Simulation summary

DFT (PBE) gives Ti3Ru2Al3 (Pmm2) (+1.6% uniaxial strain along [100]) a DOS near E_F (about ±0.2 eV) of 0.826 states/eV per atom, a spin polarisation near the Fermi level of -4.56 %, a maximum atom-resolved spin moment of 0.308 μB, a ΔE vs. the undeformed cell of 1.242 meV/atom and a uniaxial tensile stress (negative in compression) of 1.547 GPa.
r²SCAN+D3(BJ) gives WReS2Se2 (P-6m2) (+2.25% biaxial strain in the (0001) plane, other dimensions held) a DOS near E_F (about ±0.2 eV) of 0.624 states/eV per atom, a ΔE vs. the undeformed cell of 10.19 meV/atom and a mean biaxial stress (tension positive) of 3.179 GPa.
WC predicts that RuB2-type OsB2 (at 8 GPa) has a DOS near E_F (about ±0.2 eV) of 0.207 states/eV per atom.
DFT (PBE) predicts that TaSi3Ge4 (Amm2) has a DOS near E_F (about ±0.2 eV) of 0.345 states/eV per atom.
DFT (PBEsol) predicts that ZrHfCN (Cm) (on the lattice of TiHfCN) has a DOS near E_F (about ±0.2 eV) of 0.211 states/eV per atom.
rev-vdW-DF2 gives Pt3Se4Te2 (P-3m1) (remark: doubtful) a DOS near E_F (about ±0.2 eV) of 0.305 states/eV per atom.
DFT (PBE) predicts that NaLiSn4As4 (P2/m) has a DOS near E_F (about ±0.2 eV) of 0.327 states/eV per atom.
r2SCAN meta-GGA predicts that Hf3Mo3Sn2 (R32) (+1.2% biaxial strain in the (11-20) plane) has a DOS near E_F (about ±0.2 eV) of 0.934 states/eV per atom, a ΔE vs. the undeformed cell of 3.414 meV/atom and a mean biaxial stress (tension positive) of 2.391 GPa.
SCAN predicts that Hf2Ti7 (Amm2) (+1% uniaxial strain along [100]) has a DOS near E_F (about ±0.2 eV) of 0.827 states/eV per atom.
PW91 gives Ge3C (P3m1) a DOS near E_F (about ±0.2 eV) of 0.274 states/eV per atom.
SCAN predicts that SrCuSb (P63/mmc) has a DOS near E_F (about ±0.2 eV) of 0.052 states/eV per atom.
DFT-LDA gives PtNiSi2 (P4mm) (+3% uniaxial strain along [100], other dimensions held) a DOS near E_F (about ±0.2 eV) of 0.275 states/eV per atom and a ⟨v_F⟩ of 5.526 10⁵ m/s.
AM05 predicts that ordered W0.5Mo0.5 (Cmmm) (-1.6% uniaxial strain along [001]) has a DOS near E_F (about ±0.2 eV) of 0.528 states/eV per atom, a ⟨v_F⟩ of 7.839 10⁵ m/s, a ΔE vs. the undeformed cell of 4.547 meV/atom and a uniaxial tensile stress (negative in compression) of -5.970 GPa.
DFT (PBE) predicts that BiMnO3 (R3m) (-2% biaxial strain in the (11-20) plane) has a DOS near E_F (about ±0.2 eV) of 0.130 states/eV per atom, a spin polarisation near the Fermi level of 99.13 %, a maximum atom-resolved spin moment of 3.664 μB, a ΔE vs. the undeformed cell of 6.294 meV/atom and a mean biaxial stress (tension positive) of -3.731 GPa. As measured, unstrained BiMnO3 (monoclinic perovskite, C2) has an ordered moment of 3.2 μB (for Mn, 20 K, neutron powder diffraction).
r2SCAN meta-GGA predicts that FeCl2 (R-3m) has a DOS near E_F (about ±0.2 eV) of 0.702 states/eV per atom, a ⟨v_F⟩ of 1.671 10⁵ m/s, a spin polarisation near the Fermi level of -100 % and a maximum atom-resolved spin moment of 3.608 μB. Measurements on it find an ordered moment of 4.5 μB (CdCl2 type, for Fe, extrapolated to 0 K).
DFT (PBEsol) gives PbGe (R3m) a DOS near E_F (about ±0.2 eV) of 0.236 states/eV per atom.
DFT-LDA predicts that TaPt2Te6 (C2/m) (at 1.5 GPa) has a DOS near E_F (about ±0.2 eV) of 0.490 states/eV per atom.
r²SCAN+rVV10 gives ordered InAs0.5Sb0.5 (P-4m2) a DOS near E_F (about ±0.2 eV) of 0.397 states/eV per atom.
optB86b-vdW predicts that CeNi4Al (Cmmm) (on the lattice of CeNi4Si) (remark: doubtful) has a DOS near E_F (about ±0.2 eV) of 1.010 states/eV per atom.
DFT (PBEsol) predicts that an atomically thin sheet of PbGeS2Se2 has a DOS near E_F (about ±0.2 eV) of 0.267 states/eV per atom and a mean in-plane stiffness (2D Young's modulus) of 43.79 N/m.
optB86b-vdW gives WPtS4 (P2/m) (at 1.5 GPa) a DOS near E_F (about ±0.2 eV) of 0.461 states/eV per atom.
r2SCAN meta-GGA gives Nb2CSn MAX phase (P63/mmc) a DOS near E_F (about ±0.2 eV) of 0.412 states/eV per atom.
r2SCAN meta-GGA gives Bi2Se3 (Immm) (remark: doubtful) a DOS near E_F (about ±0.2 eV) of 0.512 states/eV per atom.
DFT-LDA predicts that FeNiB (Ima2) (-1.2% uniaxial strain along [010]) has a DOS near E_F (about ±0.2 eV) of 0.782 states/eV per atom, a spin polarisation near the Fermi level of -39.93 % and a maximum atom-resolved spin moment of 2.024 μB.